Q: What does r²SCAN give for an O atom (bonded to 2 In and 2 Zn; 3.52 Å from the defect) at interstitial H (charge +1; as a hydroxyl; nearest metals In at 2.8 Å, In at 2.8 Å, Ga at 2.8 Å, In at 2.9 Å and Ga at 2.9 Å) in low-density amorphous InGaZnO$_{4}$ (4.75 g/cm³) (remark: not checked against measurements; a learned potential made the glass; without the cell's charged background, about 0.2 eV higher per unit of positive charge; with the core hole its sign may differ)?
A: The O 1s XPS binding energy shift (initial-state approximation) referenced to the mean of all O sites in the defect-free film is 0.01 eV and the defect-induced initial-state shift in the O 1s binding energy of the same atom is 0.12 eV.

Task: estimate the r²SCAN result for an O atom (bonded to 1 In, 1 Ga and 1 Zn; to 2 In, 1 Ga and 1 Zn without the defect; 3.39 Å from the defect) at an O vacancy (charge +2; the missing O was bonded to 1 Ga and 2 Zn; nearest metals Zn at 2.4 Å, Ga at 2.5 Å, Zn at 2.7 Å, Zn at 3.0 Å and Zn at 3.4 Å) in a-In–Ga–Zn–O with cation ratio In:Ga:Zn = 5:1:3 (remark: not checked against measurements; a learned potential made the glass; includes a lasting rearrangement of the glass; without the cell's charged background, about 0.2 eV higher per unit of positive charge; with the core hole its sign may differ).
Answer: O 1s XPS binding energy shift (initial-state approximation) referenced to the mean of all O sites in the defect-free film -0.12 eV and defect-induced initial-state shift in the O 1s binding energy of the same atom -0.08 eV